Simulation summary

According to r2SCAN meta-GGA, an ordered alloy with Si on 1 of 8 Ge sites in Ge (Fd-3m) (neutral Ge$_7$Si supercell, space group P-43m, uniaxial tension along [111], all other stress components relaxed) has a minimum Ge–Si distance at maximum stress among atoms that are neighbors in the unstrained crystal of 2.45 Å, a maximum Ge–Si bond length at peak stress (bonds as defined in the unstrained crystal) of 2.81 Å, a smallest germanium–germanium separation at maximum stress between atoms that were neighbours at zero strain of 2.49 Å and a maximum Ge-Ge distance at maximum stress among pairs that are neighbors at zero strain of 2.85 Å.